DFT results

RPBE//rev-vdW-DF2 run on the reaction Co(CO)* → Co* + CO* on Co/Si-terminated CoSi(100) (remark: this method puts whole depositions too far uphill) finished: ΔE of reaction with adsorbates at infinite separation = -0.01 eV
rev-vdW-DF2 run on dissociation of adsorbed C2H6 into C2H5* and H* on Si-terminated NbSi2(10-12) (remark: not checked against measurements) finished: ΔE of reaction with adsorbates at infinite separation = -0.42 eV
RPBE//rev-vdW-DF2 run on surface decomposition of SiBr2N(CH3)2* to SiBrN(CH3)2* + Br* on the Si termination of tetragonal-phase MoSi2(112) (remark: not checked against measurements) finished: ΔE of reaction with adsorbates at infinite separation = -0.40 eV
RPBE//rev-vdW-DF2 run on reaction SiIN(C(CH3)(NCH3))(CH3)* → SiN(C(CH3)(NCH3))(CH3)* + I* on Sc/Si-terminated ScSi(010) (axes c < a < b) (remark: not checked against measurements; the program warned about an electronic state) finished: ΔE of reaction with adsorbates at infinite separation = -1.60 eV
RPBE//r²SCAN+rVV10 run on (110) surface of molybdenum carrying 3.6 F per nm² on the terrace, etch step *MoO2 + *F → MoO2F(g) (the Mo is an adatom, and takes F from the terrace), 1.12 nm² cell (remark: not checked against measurements) finished: E_rxn to the adsorbed product state = 0.73 eV, E(adsorbed product, lowest form found) − E(reactant state) = -0.06 eV
r²SCAN+rVV10//rev-vdW-DF2 run on *Mo(CO)4 → *Mo(CO)3 + *CO on the Si-terminated (110) facet of Mo3Si (remark: this method puts whole depositions too far uphill) finished: ΔE of reaction with adsorbates at infinite separation = -0.82 eV
optB88-vdW//rev-vdW-DF2 run on surface reaction Ti(CH3CH(CH2)CH3)Br3(ads) + H(ads) → TiBr3(ads) + CH3CH(CH3)CH3(ads) on aluminum-terminated Al3Ti(110) (remark: this method puts whole depositions too far uphill; the program warned about an electronic state) finished: ΔE of reaction with adsorbates at infinite separation = -0.45 eV
r²SCAN+rVV10//rev-vdW-DF2 run on the reaction CH3CH2CH2* → CH3CH2CH* + H* on Si-terminated NiSi2(111) (remark: not checked against measurements) finished: ΔE of reaction with adsorbates at infinite separation = 1.01 eV
optB88-vdW//rev-vdW-DF2 run on hydrogen transfer step MeC(NiPr)2* + NH3* → MeC(NiPr)(NHiPr)* + NH2* on Co(0001), HiPr-amd: N,N'-diisopropylacetamidine, iPr-amd: N,N'-diisopropylacetamidinate (remark: not checked against measurements) finished: ΔE of reaction with adsorbates at infinite separation = 0.34 eV
rev-vdW-DF2 run on reaction Ru(acac)* + O* → Ru* + CH3C(O)2CHC(CH3)O* on Ru(10-11), acac: acetylacetonate (remark: this method puts whole depositions too far uphill; close to its periodic image, so may depend on the cell's size) finished: ΔE of reaction with adsorbates at infinite separation = 0.73 eV
r²SCAN+rVV10 run on a-Si3N4 surface at coverages of 4.3 nm⁻² for F and 4.3 nm⁻² for NH, reaction Ru(tmm)(CO)3 → RuC7H6O3* (in which the surface's Si-N bond parts; Ru(tmm)(CO)3 = tricarbonyl(trimethylenemethane)ruthenium), 1.16 nm² cell (remark: not checked against measurements; its edge-sharing tetrahedra may be unusually reactive; one patch of a glass that a learned potential made; the slab has a lower form) finished: final-state energy with products adsorbed, relative to reactants at infinite separation = -0.21 eV
rev-vdW-DF2 run on decomposition of adsorbed AlH(CH3)Cl to adsorbed AlHCl and adsorbed CH3 on Al/Ni-terminated NiAl(110) (remark: this method puts whole depositions too far uphill) finished: ΔE of reaction with adsorbates at infinite separation = 0.66 eV
rev-vdW-DF2//r²SCAN+rVV10 run on clean W(110) surface, reaction Mo(cht)(CO)3 → C10H7MoO3* + H* (by C-H scission; Mo(cht)(CO)3 = tricarbonyl(cycloheptatriene)molybdenum) at a full inhibitor layer of acetylacetone (enol) (bound by Hacac → C5H7O2* + ½ H2; 2.7 per nm²), 1.48 nm² cell (remark: not checked against measurements; a product has no bond to the surface, and might desorb) finished: final-state energy with products adsorbed, relative to reactants at infinite separation = -0.10 eV
RPBE//r²SCAN+rVV10 run on H-covered Ge(001)-2×1, reaction H* + H* → H2(g) (recombinative desorption) at neighbouring atoms of two dimers in one row (Ge-H and Ge-H), 2.56 nm² cell (remark: not checked against measurements) finished: reaction energy ΔE_r to the isolated products = 1.08 eV, reaction energy ΔE before by-product desorption, products adsorbed = 1.30 eV, ΔE_des of the gaseous product = -0.22 eV
rev-vdW-DF2 run on reaction (Cp)* → cyclo[CCHCHCHCH]* + H* on Ni/Si-terminated NiSi(010) (axes b < a < c) (remark: not checked against measurements) finished: ΔE of reaction with adsorbates at infinite separation = 0.31 eV
r²SCAN+rVV10 run on GaN(0001), with three Cl for every four top Ga atoms, etch step *GaCl + *N + HF(g) + H2O(g) → *GaCl-F + *N-H + H2O(g) (HF splitting its H-F bond over GaCl and N, with H2O as the proton's relay), at a site where one N atom starts bonded to Ga at 1.93, Ga at 1.94, Ga at 1.95, Ga at 1.98 Å, 1.05 nm² cell (remark: not checked against measurements; other bonds change too; the polar slab has an unscreened field; the product isn't quite the equation's) finished: ΔE (separated reactants → separated products) = 0.41 eV, reaction energy before product desorption, relative to the separated reactants = -0.45 eV, energy change on desorption of the gaseous product = 0.86 eV
optB88-vdW//rev-vdW-DF2 run on dissociation of adsorbed SiCl2F into SiClF* and Cl* on Si-terminated TaSi2(10-12) (remark: not checked against measurements) finished: ΔE of reaction with adsorbates at infinite separation = -0.13 eV
optB88-vdW//r²SCAN+rVV10 run on bare TiN(100) surface, reaction APTES → Si(OEt)2(C3H8N)* + OEt* (APTES = (3-aminopropyl)triethoxysilane), 1.16 nm² cell (remark: not checked against measurements; the product is barely a minimum) finished: final-state energy with products adsorbed, relative to reactants at infinite separation = -2.07 eV
r²SCAN+rVV10 run on amorphous Al2O3 with 7.2 OH/nm², reaction O-[C4H12NSi]* + AlMe3 → O-AlMe2* + [C4H12NSi]Me (AlMe3 = trimethylaluminium) at a full inhibitor layer of bis(dimethylamino)dimethylsilane (bound by SiMe2(NMe2)2 + H* → SiC4H12N* + C2H7N; 1.8 per nm²), 1.11 nm² cell (remark: not checked against measurements; one patch of a glass that a learned potential made; the slab has a lower form) finished: final-state energy with products adsorbed, relative to reactants at infinite separation = -0.65 eV, reaction energy between isolated reactants and isolated products = -0.06 eV
r²SCAN on r²SCAN+rVV10 geometries run on Si32P4O74 supercell representing PSG with Si/P = 8, reaction P-O + H2 → P-H + H-O of one molecule with one P-O bond, lowest found in a search over such bonds (remark: the same calculation in r2SCAN+rVV10 missed its lab check on reaction energies; the glass is a bond-switching model) finished: reaction energy ΔE referenced to the isolated molecule and the bare glass, negative if favorable = -0.06 eV
optB88-vdW//rev-vdW-DF2 run on dissociation of adsorbed AlFI into adsorbed AlI and an adsorbed F atom on Al-terminated γ-TiAl(110) (remark: this method puts whole depositions too far uphill) finished: ΔE of reaction with adsorbates at infinite separation = 0.35 eV
rev-vdW-DF2 on r²SCAN+rVV10 geometries run on borophosphosilicate glass (Si28B6P4O75, B:P:Si = 3:2:14), reaction P-O + H2O → P-OH + H-O of one molecule with one P-O bond, lowest found in a search over such bonds (remark: the same calculation in r2SCAN+rVV10 missed its lab check on reaction energies; the glass is a bond-switching model) finished: reaction energy ΔE referenced to the isolated molecule and the bare glass, negative if favorable = -0.67 eV
RPBE//rev-vdW-DF2 run on reaction Mo(N(CH3)2)2(NH2)* → Mo(HN(CH3)2)(N(CH3)2)(NH)* on Mo/N-terminated β-Mo2N(001) (remark: this method puts whole depositions too far uphill) finished: ΔE of reaction with adsorbates at infinite separation = 0.22 eV
optB88-vdW//r²SCAN+rVV10 run on model native oxide of W: a-WO3, 4.1 OH nm⁻², reaction O-H* + MoO2Br2 → O-MoOBr2(OH)*, 1.46 nm² cell (remark: not checked against measurements; includes a surface proton's move; one patch of a glass that a learned potential made) finished: reaction energy with the products still adsorbed and the surface annealed, referenced to the separated reactants = -0.65 eV